Crystal & Space group & Case & Method & Remark & Result \\
\hline
β-silicon nitride & P6$_3$/m & N-site vacancy next to a Mg-on-Si substitution, charge -2, spin 1/2, on the N site with 3 Si at a mean 1.73 Å, about Cs symmetry, nucleus: N with 3 Si at 1.72 to 1.77 Å, 3.59 Å from the atom with the most spin, mean of 2 alike & r2SCAN on HSE06 geometries & - & ¹⁴N quadrupole coupling constant e²qQ/h -2.23 MHz; net unpaired spin inside the atomic Voronoi polyhedron 0.016 electrons \\
wurtzite AlN & P63mc & interstitial Al, charge +2, spin 1/2, about C3v symmetry, nucleus: N with 4 Al at 1.88 to 1.90 Å, 2.71 Å from the atom with the most spin, mean of 3 alike & r2SCAN on HSE06 geometries & this charge is never the stable one; the sign means little, as η is near 1 & ¹⁴N quadrupole coupling constant e²qQ/h 0.20 MHz \\